Calculated properties

DFT-r2SCAN predicts that the (110) surface of CrAl (P4/nmm) (12.6 Å film) has a density of states within about 0.2 eV of the Fermi level of 0.568 states/eV per atom.